## SnVSe₄, freestanding sheet, keeping the TaSnSe₄ lattice
LDA results
mean distance to the nearest neighbour: 2.512 Å
height between the outermost atoms: 3.011 Å
mean distance from the V site to its 6 nearest neighbours: 2.484 Å

## GeHfO4 [P-421m]
PBEsol results
elastic constant C13: 155.9 GPa
elastic constant C33: 477.3 GPa
elastic constant C44: 117.1 GPa
Poisson's ratio (Hill average): 0.279
longitudinal speed of sound in a polycrystal: 6.861 km/s
transverse speed of sound in a polycrystal: 3.799 km/s

## TaBiCd₂O₆ [#148]
LAK results
mean electron effective mass: 0.48 m_e

## PbBaP [#187], keeping the SrPbP lattice
r2SCAN results
density of states within about 0.2 eV of the Fermi level: 0.317 states/eV per atom
mean Fermi velocity: 6.601 10⁵ m/s

## zincblende SiGe
MACE-MPA-0 (machine-learned potential) results
shear modulus (Hill average): 42.90 GPa
Young's modulus (Hill average): 108.1 GPa
energy relative to the I-4m2 structure: 19.65 meV/atom

## Cd₄SSe₂Te [#8]
TASK results
hole mass (harmonic mean over directions): 0.363 m_e

## NiPtCo₂Fe₄ [#12]
PBE results
net magnetic moment: 1.85 μB/atom

## ruthenium monoaluminide [#187], keeping the CoAl lattice
PET-OMat-S (machine-learned potential) results
remark: without LO-TO splitting
highest zone-center phonon frequency: 481 cm-1

## potassium metatantalate [#63]
MACE-MPA-0 (machine-learned potential) results
remark: doubtful
energy relative to the Pnma structure: -53.49 meV/atom

## ZnCdBr₄, freestanding sheet
PBEsol+D3(BJ) results
electron affinity: 3.20 eV

## MoSSe, freestanding sheet
vdW-DF-cx results
remark: without LO-TO splitting
highest zone-center phonon frequency: 436 cm-1

## AlPt₃ [#221], biaxial ε∥ = +0.8%, (001) plane
r2SCAN results
density of states within about 0.2 eV of the Fermi level: 0.659 states/eV per atom
mean Fermi velocity: 3.959 10⁵ m/s
energy relative to the unstrained cell: 2.055 meV/atom
mean in-plane stress, positive in tension: 2.613 GPa